DFT results

PET-OMat-S (machine-learned potential) run on Sn3Si8Ge [No. 157] finished: longitudinal acoustic velocity (polycrystalline average) = 5.647 km/s, transverse sound velocity vt of the polycrystalline aggregate = 3.319 km/s, θD from the mean sound velocity = 378.4 K